Simulation summary

Within TPSS, BN (boron nitride) in Fmm2 (remark: doubtful: it includes the strain energy of another functional's geometry) is found to have a ΔE relative to P63/mmc of 0.16 meV/atom.